{"compound": "Cu3Au-type TiPt₃", "system": "Nb_Ti defect, 1/8 substitution", "method": "DFT (PBEsol)", "substitution energy E_sub [eV]": 1.30}
{"compound": "Cu3Au-type PdCu₃", "system": "Fe_Cu defect, 1/24 substitution", "method": "r2SCAN meta-GGA", "substitution energy E_sub [eV]": 0.27}
{"compound": "Pt₇Cu", "space_group": "Fm-3m", "system": "Mg_Pt defect (next to 2 Cu and 10 Pt), 1/28 substitution", "method": "PET-OMat-S (machine-learned potential)", "substitution energy E_sub [eV]": -1.90}
{"compound": "Ba₂LuWO₆", "space_group": "Fm-3m", "system": "Sr_Lu defect, 1/4 substitution", "method": "r2SCAN+SOC", "remark": "doubtful: it includes the strain energy of another functional's geometry", "substitution energy E_sub [eV]": 1.93}
{"compound": "BaWO4", "space_group": "C2/c", "system": "Ir substituting for W, 1 in 4", "method": "MS0", "remark": "doubtful: it includes the strain energy of another functional's geometry", "substitution energy E_sub [eV]": 8.23}
{"compound": "Mg₂Rh₅GaB₂", "space_group": "P4/mbm", "system": "Zn_Ga defect, 1/4 substitution", "method": "r2SCAN+D3(BJ)-ATM", "substitution energy E_sub [eV]": 0.76}
{"compound": "Sc₃ZrN₄", "space_group": "Cmmm", "system": "O_N defect (next to 4 Sc and 2 Zr), 1/16 substitution", "method": "HSE06 hybrid DFT", "substitution energy E_sub [eV]": -1.94}
{"compound": "Sr2MgIr4Sb3", "space_group": "P-4m2", "system": "Sn substituting for Sb (5-fold site), 1 in 12", "method": "HSE06 hybrid DFT", "substitution energy E_sub [eV]": 0.21}
{"compound": "Bi₄Si₃O₁₂", "space_group": "I-43d", "system": "Zr_Bi defect, 1/8 substitution", "method": "optPBE-vdW", "remark": "doubtful: it includes the strain energy of another functional's geometry", "substitution energy E_sub [eV]": -3.24}
{"compound": "Mg2VO4", "space_group": "Fd-3m", "system": "In substituting for Mg, 1 in 8", "method": "r2SCAN meta-GGA", "remark": "doubtful: it includes the strain energy of another functional's geometry", "substitution energy E_sub [eV]": 3.49}
{"compound": "L12 Ni₃Al", "system": "Au_Ni defect, 1/24 substitution", "method": "rev-vdW-DF2", "remark": "doubtful: it includes the strain energy of another functional's geometry", "substitution energy E_sub [eV]": 0.41}
{"compound": "YbPdTl", "space_group": "P31m", "system": "Ga_Tl defect, 1/9 substitution", "method": "r2SCAN-L", "remark": "doubtful: it includes the strain energy of another functional's geometry", "substitution energy E_sub [eV]": -0.52}